DFT results

With r²SCAN+rVV10, we obtain for tungsten disulphide (P6_3/mmc, no. 194) (2H polytype, pure shear stress on the (0001) plane in the [2-1-10] direction) a gap between the layers (at 0% shear strain) of 3.117 Å, a gap between the layers (at 1.4% shear strain) of 3.120 Å, a gap between the layers (at 3.5% shear strain) of 3.135 Å, a gap between the layers (at 5.2% shear strain) of 3.154 Å, a gap between the layers (at 6.1% shear strain) of 3.166 Å and a gap between the layers (at 7% shear strain) of 3.181 Å.